{"compound": "[V(H2O)6]³⁺ + NO3⁻ ⇌ [V(NO3)(H2O)5]²⁺ + H2O in water", "system": "ligand, in any protonation state: nitrate", "method": "LC-ωPBE-D3(BJ)/SMD//B3LYP-D4 with no outer waters", "remark": "the same calculation in ωB97M-V/SMD missed its lab check; the method's mean absolute error on like measurements is 10.4 log units", "log10 of the binding constant at 25 °C": 3.3}
{"compound": "reaction Ru(C6H6)(chd)* → Ru(chd)* + C6H6* on Ru(10-15) precovered with 1.2 chd per nm²", "system": "1.69 nm² cell, chd: 1,3-cyclohexadiene", "method": "RPBE//rev-vdW-DF2", "remark": "an adsorbate's ring lies on the surface, and has nearly left its metal; DFT didn't follow the whole path", "activation barrier from the adsorbed reactant [eV]": 0.21}
{"compound": "reaction Si2Cl6* → SiCl2SiCl3* + Cl* on Ni-terminated δ-Ni2Si(100) (axes b < a < c) precovered with 3.8 Cl per nm²", "system": "1.05 nm² cell", "method": "r2SCAN+rVV10//rev-vdW-DF2", "remark": "the same calculation in rev-vdW-DF2 missed its lab check on clean surfaces' barriers; the layer rearranges into a higher form than its reference, and a lower one may exist; any barrier to entering the layer is left out; DFT didn't follow the whole path", "energy of the transition state relative to the gas-phase reactant [eV]": -0.94}
{"compound": "Al(C2H5)3* → Al(C2H5)2* + C2H5* on the (110) face of RhAl, Al/Rh-terminated, with 4.0 C2H5 nm⁻² preadsorbed", "system": "1.01 nm² cell", "method": "harmonic transition-state theory on RPBE//rev-vdW-DF2", "remark": "the barrier may be too high, as the path starts above the reactants' lowest state; the layer rearranges into a higher form than its reference, and a lower one may exist; the saddle is mainly another motion than the bond's breaking; may be too fast, as any rise to the separated fragments isn't counted", "log10 of the reaction probability per collision from the gas (300 °C, if the layer doesn't block it)": -29.0}
{"compound": "amorphous In-Ga mixed oxide with a molar In-to-Ga ratio of 2:1", "system": "In atom (bonded to 5 O at 2.06 to 2.24 Å) (the higher in coupling of 2 such), defect-free, quenched sample 4", "method": "HSE06 on r2SCAN geometries", "remark": "such values missed their lab check, which had only other elements; a learned potential made the glass", "quadrupole coupling C_Q of ¹¹⁵In [MHz]": 348}
{"compound": "fluorine-terminated (101) surface of α-cristobalite SiO2 with 4.9 F atoms/nm²", "system": "Al atom (bonded to O and 2 C, and to O of the surface) of intact adsorbed AlMe2(OiPr), coverage 0.61 per nm²", "method": "r2SCAN+rVV10", "bond length Al-O [Å]": 1.87, "shortest bond length Al-C [Å]": 1.94, "longest bond length Al-C [Å]": 1.95, "bond length Al-O (to the surface) [Å]": 1.88, "height above the adsorbate-free surface's top heavy atom [Å]": 0.6}
{"compound": "wurtzite gallium nitride", "system": "gallium vacancy next to scandium at the gallium position, in its lowest form at each charge", "method": "DFT (r2SCAN)", "remark": "not checked against measurements", "lowest principal value of the elastic dipole (positive if it expands the crystal) (charge -2, Fermi level at the valence band top) [eV]": 7.2, "middle principal value of the elastic dipole (positive if it expands the crystal) (charge -2, Fermi level at the valence band top) [eV]": 9.7, "highest principal value of the elastic dipole (positive if it expands the crystal) (charge -2, Fermi level at the valence band top) [eV]": 12.0}
{"compound": "RuAl (ruthenium aluminide)", "space_group": "Pm-3m", "system": "interstitial C paired with interstitial H, CsCl type structure, 108-site supercell, 1.99 Å apart, sharing 3 host neighbours, C beside 2 Al and 4 Ru, H beside 2 Al and 2 Ru", "method": "RPBE on rescaled r2SCAN geometries", "remark": "not checked against measurements", "binding energy (positive if they attract) [eV]": -0.649}
{"compound": "H interstitial in amorphous In-Si-O (In:Si = 5:1)", "system": "155-atom sample no. 6", "method": "DD-PBE0 + transition-state theory with r2SCAN prefactors", "remark": "a learned potential made the glass; the activation energy is too high, to judge by measurements on In-Ga-Zn oxides", "log10 of the defect's diffusivity in cm²/s (charge +1, at 100 °C)": -22.7, "log10 of the defect's diffusivity in cm²/s (charge +1, at 200 °C)": -18.3, "log10 of the defect's diffusivity in cm²/s (charge +1, at 300 °C)": -15.4, "log10 of the defect's diffusivity in cm²/s (charge +1, at 400 °C)": -13.3}
{"compound": "monoclinic HfO2", "space_group": "P21/c", "system": "Ca on Hf's site next to W on Hf's site, charge -2, spin 1, about C1 symmetry, nucleus: O with 1 W at 1.97 Å, 1 Hf at 2.00 Å and 1 Ca at 2.34 Å, 1.97 Å from the atom with the most spin", "method": "PBEsol on HSE06 geometries", "isotropic ¹⁷O hyperfine coupling a [MHz]": 1.90, "axial ¹⁷O hyperfine coupling b (A∥ = a + 2b) [MHz]": -2.72, "quadrupole coupling eQVzz/h of ¹⁷O [MHz]": -2.43, "net spin on the atom (in its Voronoi cell) [electrons]": 0.076}
{"compound": "vacant O site in amorphous InGaZnO4 (3 K/ps quench)", "system": "168-atom sample no. 1", "method": "HISS + transition-state theory with r2SCAN prefactors", "remark": "a learned potential made the glass; not checked against measurements", "activation energy of the defect's diffusivity (charge +2, 100 to 400 °C) [eV]": 1.51, "log10 of the diffusivity's Arrhenius prefactor in cm²/s (charge +2, 100 to 400 °C)": -1.3}
{"compound": "Ir(111) with one fcc-bound O atom per four top-layer Ir atoms (2×2 periodicity)", "system": "Cl atom (bonded to Si; one of 2 alike) of intact adsorbed SiMeCl3, coverage 0.98 per nm²", "method": "r2SCAN ΔSCF on r2SCAN+rVV10 geometries", "remark": "its lab check passed, but had no case like this; at best metastable, as a reacted form is lower; the hole is probably overscreened in this small cell; a charge-transfer final state, so the main line may lie higher", "core-level Cl 2p3/2 binding energy (from the Fermi level, calibrated to one measured line) [eV]": 200.06}